## C5H6N2O5 in P-1
HSE06+D3(BJ) results
calculated energy band gap: 3.59 eV

## Ag2Cr2TiSe6 in P-31m
rMS-RPBEl results
remark: doubtful: so small a gap may close between the k-points
calculated energy band gap: 0.08 eV

## W3Pt in Pm-3n, +1% biaxial strain in the (001) plane
PBEsol results
calculated energy band gap: 0.00 eV

## lithium niobate-type ZnGeO3, ε_biax = -2.4% in the (11-20) plane
TASK results
calculated energy band gap: 3.41 eV

## Li2Ta2Se3S in P3m1
HSE06 results
calculated energy band gap: 1.06 eV

## CrFePt6 in P4/mmm, ε_biax = -0.8% in the (110) plane
PBEsol+DMFT results
calculated energy band gap: 0.00 eV

## Sc2MnCuAl4 in Amm2
LDA results
calculated energy band gap: 0.00 eV

## CoPd3 in R-3m, at 10 GPa
HSE06 results
calculated energy band gap: 0.00 eV

## Cu4ZnPb in P-1
SOGGA11 results
calculated energy band gap: 0.00 eV

## CO2 in P42/mnm
SCAN0 results
calculated energy band gap: 9.46 eV

## Ti4MoGeSi2 in Imm2, +2.4% equibiaxial strain in (001), other strain components zero
HSE06 results
calculated energy band gap: 0.00 eV

## Na4AuH3 in Fmmm
HSE06 results
calculated energy band gap: 1.76 eV

## MgBe3Se4 in P-43m
HSE06 results
calculated energy band gap: 3.63 eV

## MnTiF6 in Fm-3m, ε_biax = -0.5% in the (111) plane
HSE06 results
calculated energy band gap: 3.57 eV

## Ba3Ti2O7 in Imm2, ε_biax = -3% in the (010) plane
SG4 results
calculated energy band gap: 1.99 eV

## TiPd in P4/nmm
AM05 results
calculated energy band gap: 0.00 eV